DFT results

PET-MAD-S 1.6 (machine-learned potential) predicts that MgCd3S3Se in No. 156 (+2.4% biaxial strain parallel to (0001)) has a V/N of 26 Å3/atom.
vdW-DF-cx predicts that Ba2MoCuN in No. 123 has a V/N of 25 Å3/atom.
PBEsol predicts that LuZrTi2P2 in No. 107 has a V/N of 17 Å3/atom.
PET-OMAD-S (machine-learned potential) predicts that Ta6C5 in No. 12 has a V/N of 12 Å3/atom.
vdW-DF3-opt2 predicts that YCu2Si2 in No. 139 has a V/N of 15 Å3/atom.
PBEsol predicts that Ta4CoSi in No. 97 (+0.8% [110] uniaxial strain) has a V/N of 16 Å3/atom.
LDA gives KLiCdS2 in P3m1 a V/N of 22 Å3/atom.
PBEsol+D3 gives Ag2GaBTeSe3 in No. 1 a V/N of 22 Å3/atom.
MS-PBEl gives WPd3Cu2 in No. 123 a V/N of 14 Å3/atom.
MACE-MPA-0 (machine-learned potential) gives magnesium hafnate (MgHfO3) in No. 63 a V/N of 11 Å3/atom.
PBEsol predicts that CoNi3Te4O4 in No. 107 has a V/N of 17 Å3/atom.
HSE06 predicts that MoSi2-type Au2Al in No. 139 (-1% biaxial strain parallel to (001)) has a V/N of 16 Å3/atom.